With DFT (r2SCAN), we obtain for Ti2CN (space group P4/mmm, tetragonal) a net magnetic moment μ of 0.00 μB per atom. Calculations on Sc6CdZnN2 (space group Fm-3m, cubic) with DFT (r2SCAN) yield a net magnetic moment μ of 0.00 μB per atom. Calculations on Pa3Ni20B6 (space group Fm-3m, cubic) with DFT (r2SCAN) yield a net magnetic moment μ of 0.00 μB per atom. With r²SCAN+rVV10, we obtain for MgPuO2(OH)4·2H2O (space group P-1, triclinic) (remark: the magnetic order is undecided) a net magnetic moment μ of 0.11 μB per atom. With DFT (r2SCAN), we obtain for Ba9Sr40Zn26 (space group P2/m, monoclinic) (remark: the magnetic order is undecided) a net magnetic moment μ of 0.04 μB per atom. Calculations on Hf5Rh4Au2Sn6 (space group Cm, monoclinic) with DFT (r2SCAN) yield a net magnetic moment μ of 0.00 μB per atom. With r²SCAN+D4, we obtain for H2S3O4Cl8 (space group C2, monoclinic) a net magnetic moment μ of 0.00 μB per atom. With r²SCAN+U, we obtain for CrSbF8 (space group Cmcm, orthorhombic) (remark: the magnetic order is undecided) a net magnetic moment μ of 0.30 μB per atom. Calculations on TlMnSe2 (space group P63/mmc, hexagonal) with DFT (r2SCAN) yield a net magnetic moment μ of 1.01 μB per atom. Calculations on Rb4Ru3Cl12 (space group R-3m, rhombohedral) with r²SCAN+rVV10 yield a net magnetic moment μ of 0.00 μB per atom. With DFT (r2SCAN), we obtain for Ba3VN3 (space group P63/m) a net magnetic moment μ of 0.15 μB per atom. With DFT (r2SCAN), we obtain for TlBa2LaCu2O7 (space group Pmm2, orthorhombic) a net magnetic moment μ of 0.00 μB per atom. Calculations on rock salt EuTe (space group Fm-3m, cubic) with r²SCAN+D3 yield a net magnetic moment μ of 3.50 μB per atom. Calculations on CsFeGeO4 (space group P63, hexagonal) with DFT (r2SCAN) yield a net magnetic moment μ of 0.00 μB per atom. Calculations on Cu5ZnO8 (space group I-4m2) with DFT (r2SCAN) yield a net magnetic moment μ of 0.00 μB per atom. Calculations on ZrBe2 (space group Fd-3m) with DFT (r2SCAN) yield a net magnetic moment μ of 0.35 μB per atom.